Within GFN1-xTB (tight binding), GeSi2C2 [R3m] (remark: doubtful: it relaxed to a cell whose proportions differ from the given one's by over 8%) is found to have a mean atomic volume of 13.9 Å³/atom.
NiGa2O4 [Imma] was studied in DFT-r2SCAN, where its computed lowest unoccupied minus highest occupied band energy on the Brillouin-zone sampling grid (can exceed the band gap, 0 if smaller than 0.1 eV) equals 1.40 eV.
Nb2Mo2SSe7 [P3m1] was studied in DFT (LDA), where its mean density of states in a window of roughly ±0.4 eV centred on E_F equals 0.390 states/eV per atom.
Lu2Ni3Ge5 [Ibam] was studied in DFT-PBE, where its formation energy per atom equals -0.57 eV per atom.
Within CHGNet 0.3.0 (machine-learned potential), Mn2NiO3 [P-3m1] (-0.8% uniaxial strain along [0001]) is found to have a ΔE vs. the undeformed cell of 0.229 meV atom⁻¹ and a σ (uniaxial, tension positive) of -0.813 GPa.
Within PBE+D3(BJ), SnSeTe [P63mc] (at the lattice parameters of MoSeTe) (remark: doubtful) is found to have a mean density of states in a window of roughly ±0.2 eV centred on E_F of 0.594 states/eV per atom.
CoHfO3 [R3c] was studied in DFT-PBE, where its mean atomic volume equals 11.5 Å³/atom.
Within DFT-PBEsol, niobium nitride (NbN) [Fm-3m] (remark: without LO-TO splitting) is found to have a highest optical phonon frequency at Γ of 388 cm^-1.
Within DFT (LDA), Li3Co2NiO6 [C2/m] is found to have a net spin moment of 0.08 μB per atom.
Within rSCAN, Nb3TiS8 [C2/m] is found to have a mean density of states in a window of roughly ±0.4 eV centred on E_F of 0.512 states/eV per atom.
Within DFT-r2SCAN, Co2FeAl3O8 [R-3m] is found to have a net spin moment of 0.00 μB per atom.
Within DFT (LDA), MoSiC2 [P63mc] is found to have a single-crystal elastic constant C33 of 472.2 GPa and a single-crystal elastic constant C44 of 77.96 GPa.